Computed values

At the DFT-LDA level, InTe in Fm-3m (remark: doubtful) shows a relative energy E_rel (reference: P63/mmc structure) of -14.30 meV atom⁻¹.
At the rev-vdW-DF2 level, CuSe in P4/nmm (remark: doubtful: it includes the strain energy of another functional's geometry) shows a relative energy E_rel (reference: P63/mmc structure) of 32.08 meV atom⁻¹.
At the revTPSS level, white tin (tin) (remark: doubtful: it includes the strain energy of another functional's geometry) shows a relative energy E_rel (reference: P63/mmc structure) of -100.3 meV atom⁻¹.
At the GGA-PBE level, B3 hafnium nitride (remark: doubtful: it includes the strain energy of another functional's geometry) shows a relative energy E_rel (reference: P63/mmc structure) of 231.6 meV atom⁻¹.
According to LDA (VWN), carbon in #166 (R-3m (form 1) before relaxation) (remark: doubtful: it includes the strain energy of another functional's geometry) has a relative energy E_rel (reference: P63/mmc structure) of 4.83 meV atom⁻¹.
According to MACE-MPA-0 (machine-learned potential), Mn3Ge in #221 has a relative energy E_rel (reference: P63/mmc structure) of 5.88 meV atom⁻¹.
According to SevenNet-l3i5 (machine-learned potential), iron(II) sulfide in #129 (remark: doubtful: it includes the strain energy of another functional's geometry) has a relative energy E_rel (reference: P63/mmc structure) of -267.3 meV atom⁻¹.
According to MS2, SrO in P63/mmc (started as wurtzite) (remark: doubtful: it includes the strain energy of another functional's geometry) has a relative energy E_rel (reference: P63/mmc structure) of -12.16 meV atom⁻¹.
At the AM05 level, NiAs-type CrSb in P63/mmc (started as Pnma) (remark: doubtful: it includes the strain energy of another functional's geometry) shows a relative energy E_rel (reference: P63/mmc structure) of 0.46 meV atom⁻¹.
According to DFT-LDA, boron nitride in #187 has a relative energy E_rel (reference: P63/mmc structure) of -2.14 meV atom⁻¹.
According to rigid-ion Morse (force field), fluorite-type tin dioxide in #225 has a relative energy E_rel (reference: P63/mmc structure) of -213.8 meV atom⁻¹.
At the PBE+D3(BJ) level, anti-PbCl2-type cesium selenide shows a relative energy E_rel (reference: P63/mmc structure) of -39.89 meV atom⁻¹.
At the PW91 level, hcp aluminum (relaxed from hcp) (remark: doubtful: it includes the strain energy of another functional's geometry) shows a relative energy E_rel (reference: P63/mmc structure) of 18.70 meV atom⁻¹.
At the GGA-PBE level, silver in #229 (remark: doubtful: it includes the strain energy of another functional's geometry) shows a relative energy E_rel (reference: P63/mmc structure) of 31.72 meV atom⁻¹.
At the GGA-PBE level, InS in P63/mmc (started as NiAs type) (remark: doubtful: it includes the strain energy of another functional's geometry) shows a relative energy E_rel (reference: P63/mmc structure) of 153.6 meV atom⁻¹.
According to PET-MAD-S 1.6 (machine-learned potential), sodium disulfide in #221 has a relative energy E_rel (reference: P63/mmc structure) of 428.8 meV atom⁻¹.
According to GGA-PBE, barium carbonate in #160 has a relative energy E_rel (reference: P63/mmc structure) of -80.38 meV atom⁻¹.
At the r²SCAN level, gamma-copper(I) bromide in #216 (initially cubic ZB) (remark: doubtful: it includes the strain energy of another functional's geometry) shows a relative energy E_rel (reference: P63/mmc structure) of -56.45 meV atom⁻¹.
At the GGA-PBE level, TaCu in #221 shows a relative energy E_rel (reference: P63/mmc structure) of -404.3 meV atom⁻¹.
According to optB88-vdW, SrMg2 in #139 (remark: doubtful: it includes the strain energy of another functional's geometry) has a relative energy E_rel (reference: P63/mmc structure) of 84.19 meV atom⁻¹.
At the GGA-PBE level, germanium in #96 (remark: doubtful) shows a relative energy E_rel (reference: P63/mmc structure) of 121.9 meV atom⁻¹.
According to rigid-ion Morse (force field), MgO in Fm-3m has a relative energy E_rel (reference: P63/mmc structure) of -94.59 meV atom⁻¹.
According to DFT-LDA, titanium phosphide in #225 (initial symmetry C2/m) (remark: doubtful) has a relative energy E_rel (reference: P63/mmc structure) of -64.56 meV atom⁻¹.
At the LAK level, hexagonal iron telluride in #194 (initial structure: Pnma) (remark: doubtful: it includes the strain energy of another functional's geometry) shows a relative energy E_rel (reference: P63/mmc structure) of 5.42 meV atom⁻¹.
According to PBE+D3(BJ), Cu in I4/mmm (remark: doubtful: it includes the strain energy of another functional's geometry) has a relative energy E_rel (reference: P63/mmc structure) of 36.78 meV atom⁻¹.
According to revPBE+D3, sodium oxide in #62 has a relative energy E_rel (reference: P63/mmc structure) of -53.43 meV atom⁻¹.
According to SevenNet-l3i5 (machine-learned potential), A15 Cr3Pt in #223 (optimized from Pm-3n) has a relative energy E_rel (reference: P63/mmc structure) of -24.28 meV atom⁻¹.
According to SevenNet-l3i5 (machine-learned potential), γ-InSe in R3m (remark: doubtful: it includes the strain energy of another functional's geometry) has a relative energy E_rel (reference: P63/mmc structure) of 2.14 meV atom⁻¹.
At the DFT-LDA level, NbN in Fm-3m (remark: doubtful: it includes the strain energy of another functional's geometry) shows a relative energy E_rel (reference: P63/mmc structure) of 155.0 meV atom⁻¹.
At the PET-MAD-S 1.6 (machine-learned potential) level, moissanite-6H (silicon carbide) (remark: doubtful: it includes the strain energy of another functional's geometry) shows a relative energy E_rel (reference: P63/mmc structure) of -544.4 meV atom⁻¹.
At the MACE-MPA-0 (machine-learned potential) level, platinum monobismuthide in #221 shows a relative energy E_rel (reference: P63/mmc structure) of 258.1 meV atom⁻¹.
At the rev-vdW-DF2 level, cubic perovskite barium titanate (remark: doubtful: it includes the strain energy of another functional's geometry) shows a relative energy E_rel (reference: P63/mmc structure) of -8.07 meV atom⁻¹.